- clean (10$\bar{1}$0) face of InN, reaction Ga(C2H5)3(g) → Ga(C2H5)2* + C2H5* (dissociative adsorption; Ga(C2H5)2 goes to the N atom and C2H5 to the In atom) at two bonded surface atoms (bare In and bare N), 1.61 nm² simulation cell: r²SCAN+rVV10 transition-state Bader charge of the reacting In atom 1.56 e, transition-state Bader charge of the reacting N atom -1.56 e, transition-state Bader charge of the reacting Ga atom 1.36 e, transition-state Bader charge of the reacting C atom -0.42 e